DFT results

- In3GaAl2AsSb5 [P1]: HSE06 hybrid DFT ΔH$_{mix}$ relative to Ga$_4$Al$_2$AsSb$_5$ (C2) and In$_4$Al$_2$AsSb$_5$ (C2) 0.917 meV atom⁻¹